Calculations on PtIr2Mg8 (space group Immm, #71) with r2SCAN yield an unscreened Drude plasma energy of 5.21 eV, a lowest bare plasma energy over all polarisations of 4.67 eV, a position of the lowest plasmon resonance of 13.64 eV, a quasi-static Q_LSPR (−ε_1/ε_2) at 633 nm of 0.62, a solar absorptance at zero transmittance of 33 % and a visible light transmittance of a 10 nm film of 29 %.